Simulation summary

ScSbSTe2 [R3m], 2D sheet, 1-layer-thick film / PBE+D3(BJ) / mean nearest-neighbour distance: 2.842 Å / distance between the outermost atomic planes: 6.734 Å / a-axis lattice constant: 4.008 Å
B20 CoSi [P213], (001) surface, 13.2 Å film / r²SCAN / mean nearest-neighbour distance: 2.291 Å / slab thickness d between the centres of the outermost atoms: 11.66 Å / closest atom–atom distance: 2.267 Å
Zr-Ti-Fe-Ni compound ZrTi2FeNi2 [P21/m], (010) surface, d_slab = 4.1 Å / PBEsol (remark: doubtful) / mean nearest-neighbour distance: 2.345 Å / slab thickness d between the centres of the outermost atoms: 2.337 Å / closest atom–atom distance: 2.244 Å
Sc-Os compound ScOs2 [P63/mmc], (10-10) surface, d_slab = 4.5 Å / r²SCAN / mean nearest-neighbour distance: 2.595 Å / slab thickness d between the centres of the outermost atoms: 2.988 Å / closest atom–atom distance: 2.328 Å
1H-CaAlSi(11-20) surface, d_slab = 8.4 Å / PBE / mean nearest-neighbour distance: 2.687 Å / slab thickness d between the centres of the outermost atoms: 6.754 Å / closest atom–atom distance: 2.418 Å
Ta2NbSi6 [C222], (001) surface, 19.7 Å film / PBEsol / mean nearest-neighbour distance: 2.571 Å / slab thickness d between the centres of the outermost atoms: 17.66 Å / closest atom–atom distance: 2.527 Å
body-centered cubic K(110) surface, d_slab = 7.4 Å / PBEsol (remark: doubtful) / mean nearest-neighbour distance: 4.425 Å / closest atom–atom distance: 4.425 Å
tetragonal LaC2 [I4/mmm], (110) surface, 11.0 Å film / PBEsol / mean nearest-neighbour distance: 1.737 Å / slab thickness d between the centres of the outermost atoms: 8.325 Å / closest atom–atom distance: 1.290 Å